Calculated properties

[r2SCAN+rVV10] Ir₂MgS₄ in No. 227: density = 6.88 g/cm³, energy above competing phases = 61 meV/atom, cohesive energy = 4.98 eV/atom
[NEVPT2] O₉Ta₂Zn₄ in No. 165: energy of Ni²⁺'s ³T2 band = 0.97 eV, energy of Ni²⁺'s ³T1(F) band = 1.65 eV, energy of Ni²⁺'s ³T1(P) band = 3.27 eV
[r2SCAN, with faces that a learned potential relaxed and DFT didn't] Ti5AlPb2 in P4/mmm, face: (0 0 1): formation energy of a 5 nm particle, from slabs that a learned potential relaxed and DFT didn't = 0.118 eV per atom
[r²SCAN] Ba3VO5 in P4/ncc: density = 5.70 g/cm³, energy above competing phases = -9 meV/atom, cohesive energy = 5.72 eV/atom